DFT results

Calculations on Mg2Cd2S2TeSe (Pm) with PET-MAD-S 1.6+D3(BJ) (machine-learned potential) yield an energy of formation of -1.09 eV/atom.
Calculations on InGaScAlO6 (R3) with MACE-MPA-0 (machine-learned potential) yield an energy of formation of -2.57 eV/atom.
With SevenNet-0 (machine-learned potential), we obtain for AgCu4Al5 (Cm) an energy of formation of -0.18 eV/atom.
Calculations on 1T-hafnium(IV) selenide (P-3m1) with PET-OMat-S+D3(BJ) (machine-learned potential) yield an energy of formation of -1.34 eV/atom.